Computed values

Crystal, Space group, System, expt., Theory, Remark, Result
KLi2F3, I4/mmm, "neutral F vacancy (V_F) (4-fold site), 54-atom supercell", -, HSE06, -, calculated max. energy gap near EF 6.674 eV; calculated energy gap between occupied and unoccupied states 1.919 eV; net spin magnetisation per cell 1 Bohr magnetons; largest on-site spin moment 0.016 Bohr magnetons
geikielite (magnesium titanate), R-3, -, band gap 3.7 eV (298 K), PBEsol0, -, calculated max. energy gap near EF 6.185 eV; calculated energy gap between occupied and unoccupied states 6.185 eV
Si5CGe4, I-4, "neutral antisite Si on the Ge sublattice (Si_Ge), 40-atom supercell", -, HSE06, -, calculated max. energy gap near EF 1.138 eV; calculated energy gap between occupied and unoccupied states 1.138 eV
In2AlBP4, Amm2, "Pb on the Al site (Pb_Al), 1/4 substitution", -, HSE06, -, calculated max. energy gap near EF 0.307 eV; calculated energy gap between occupied and unoccupied states 0.000 eV
Ca2SnO4, Pbam, "Te substituting for Ca, 1 in 8", undoped Ca2SnO4 (Pbam): band gap 5.05 eV, r2SCAN, -, calculated max. energy gap near EF 1.929 eV; calculated energy gap between occupied and unoccupied states 1.929 eV
Sc3In3Ga2N8, Cm, "neutral Ga vacancy (V_Ga) (5-fold site), 48-atom supercell", -, r2SCAN, "doubtful: the moment doesn't fit the electron count, so bands are partly filled on this k-mesh", calculated max. energy gap near EF 1.876 eV; calculated energy gap between occupied and unoccupied states 0.000 eV
InGa2Te3, -, "neutral Te vacancy (V_Te) (site 2 of 6) in a sheet, 36-atom supercell", -, HSE06, -, calculated max. energy gap near EF 1.881 eV; calculated energy gap between occupied and unoccupied states 1.881 eV
LiHFeAsO5, P-1, "Cd on the Li site (Cd_Li), 1/4 substitution", -, HSE06, not the ground state, calculated max. energy gap near EF 2.323 eV; calculated energy gap between occupied and unoccupied states 0.304 eV; net spin magnetisation per cell 19 Bohr magnetons; largest on-site spin moment 4.213 Bohr magnetons
Cd3Hg2Te5, Cm, "Cl substituting for Te (next to 4 Cd), 1 in 15", -, HSE06, -, calculated max. energy gap near EF 0.529 eV; calculated energy gap between occupied and unoccupied states 0.000 eV
Cd2ZnS2Se, P3m1, "neutral Se vacancy (V_Se), 24-atom supercell", -, r2SCAN, -, calculated max. energy gap near EF 1.628 eV; calculated energy gap between occupied and unoccupied states 1.628 eV
21R-SiC, R3m, "Sn substituting for Si (site 1 of 7), 14.3% Sn", "undoped SiC (21R, R3m): band gap 2.86 eV (4.2 K, indirect, exciton gap (exciton binding energy not added))", HSE06, -, calculated max. energy gap near EF 1.525 eV; calculated energy gap between occupied and unoccupied states 1.525 eV
Ga8Te2Se5S, P1, -, -, HSE06+D3(BJ), -, calculated max. energy gap near EF 1.527 eV; calculated energy gap between occupied and unoccupied states 1.527 eV